Computed values

| Compound | Space group | System | Theory | Remark | Result |
|---|---|---|---|---|---|
| P42/nmc tetragonal HfO₂, La on 12.5% of cation sites, compensating O vacancies on 3.12% of O sites | - | fully relaxed Hf₂₈La₄O₆₂ supercell, one special quasi-random structure | r2SCAN+rVV10 | this method missed its lab check; the tetragonal cell is distorted, and is tetragonal only on average; nearer to cubic than to tetragonal | relative energy with respect to the ferroelectric Pca2_1 phase -13.0 meV per formula unit |
| neon–gold neutral-atom pair in isolation | - | lowest electronic state found, head-on collision, vs. center-of-mass energy | scalar-relativistic LDA | not checked against measurements | minimum internuclear distance at a collision energy of 1 eV 1.980 Å; minimum internuclear distance at a collision energy of 3 eV 1.735 Å; minimum internuclear distance at a collision energy of 10 eV 1.473 Å; minimum internuclear distance at a collision energy of 30 eV 1.239 Å; minimum internuclear distance at a collision energy of 100 eV 0.979 Å; minimum internuclear distance at a collision energy of 300 eV 0.748 Å |
| AlAs₄In₃ | P4̄3m | interstitial W (Wᵢ), ordered phase of the alloy, optimal growth conditions for incorporation, W chemical potential 0 eV relative to its elemental reference | r2SCAN+rVV10 with HSE06 band edges | a lower state may be missing; not checked against measurements | E_f(q = +3, EF = E_VBM) 3.44 eV; E_f(q = +2, EF = E_VBM) 3.86 eV; E_f(q = +1, EF = E_VBM) 4.52 eV; E_f(q = 0, EF = E_VBM) 5.54 eV; E_f(q = -1, EF = E_VBM) 6.94 eV; E_form (EF at midgap) 4.90 eV |
| amorphous oxide of In and Ga in the atomic ratio 3:1 | - | O atom (bonded to 4 In; 3.34 Å from the defect) at an O vacancy (charge +2; the missing O was bonded to 2 In and 1 Ga; nearest metals In at 2.5 Å, In at 2.6 Å, Ga at 2.9 Å, Ga at 3.1 Å and In at 3.5 Å) | DFT-r2SCAN | not checked against measurements; a learned potential made the glass; without the cell's charged background, about 0.2 eV higher per unit of positive charge; with the core hole its sign may differ | initial-state chemical shift of the O 1s binding energy from its mean in the defect-free film 0.36 eV; initial-state O 1s core-level binding energy shift relative to the same atom in the defect-free structure 0.19 eV |
| amorphous oxide of In and Ga in the atomic ratio 1:5 | - | H that isn't a hydroxyl's at interstitial H (charge 0; with a neutral H atom or a hole on O) | DFT-r2SCAN | not checked against measurements; a learned potential made the glass; such forms are almost never the stable ones; most sites aren't minima in HSE06 | isotropic part of the hydrogen-1 hyperfine tensor averaged over 5 sites 1233 MHz; lowest isotropic hyperfine constant of ¹H across 5 sites 1114 MHz; A_iso(¹H) (maximum of 5 sites) 1324 MHz; ¹H isotropic hyperfine coupling (A_iso) scatter (1σ, N = 5 sites) 81 MHz |
| H₂(ad) → 2 H(ad) on Ru(101̄5) (EtCp precoverage: 2.4 nm⁻²) | - | 1.69 nm² surface supercell | harmonic transition-state theory on r2SCAN+rVV10//rev-vdW-DF2 | the same calculation in rev-vdW-DF2 missed its lab check on clean surfaces' barriers; it may split as it lands | lg(k_fwd/s⁻¹) at 200 °C 13.0; lg(k_fwd/s⁻¹) at 300 °C 13.1; lg(k_fwd/s⁻¹) at 400 °C 13.1 |
| reaction TiCpCl3* + SiCl3* → TiCpCl2* + SiCl4* on Si-terminated TiSi(210) (axes b < c < a) | - | - | harmonic transition-state theory on r2SCAN+rVV10//rev-vdW-DF2 | the same calculation in rev-vdW-DF2 missed its lab check on barriers | common logarithm of the rate constant of the forward reaction in s⁻¹ per site, at 200 °C and unit coverages 1.1; common logarithm of the rate constant of the forward reaction in s⁻¹ per site, at 300 °C and unit coverages 3.1; common logarithm of the rate constant of the forward reaction in s⁻¹ per site, at 400 °C and unit coverages 4.5; log10 of the reverse rate coefficient in s⁻¹ per surface site at 300 °C, for unit coverages of the reacting species 12.2 |
| Si DB with Si_2O backbonding near the interface of HfO₂/SiO₂/Si(001) | - | 0.6 Å into the Si from interface 1, the upper (001) face of Si against SiO2, total charge 0, reaction: Si• + H2O → Si-OH + H | DFT-HSE06 | one path at one site in one model; the molecule starts bonded to another atom; the released atom ends up bonded, not free; an end point may not be fully relaxed; not checked against measurements | energy change from the isolated neutral dangling bond and gaseous H₂O to the initial state -1.46 eV |